Simulation summary

According to ωB97M-V/SMD//B3LYP-D4 with no outer waters, the [AsO3(H3SiO4)]²⁻ dianion in the aqueous phase (tetrahedral, singlet, ligand bound by 1 O, protonated at O ×3; ligand, in any protonation state: silicate) has an As–O(ligand) WBI of 0.56, a smallest As–O(oxo) WBI of 0.98 and a largest Wiberg bond order between As and an oxo ligand of 1.08.